compound & space group & system & theory & result \\
\hline
Ti4MoCo3 & P4/mmm & - & r2SCAN & lattice parameter a 3.035 Å; c 11.81 Å \\
orthorhombic Ga$_5$N$_2$P$_2$As & Imm2 & S on the N site (site 2 of 2), 1 in 10 & r2SCAN & lattice parameter a 3.683 Å; b-axis lattice constant 3.674 Å; c 25.27 Å; mean dopant–neighbour distance over the 4 closest atoms 2.441 Å; relative change in volume per atom 2.886 % \\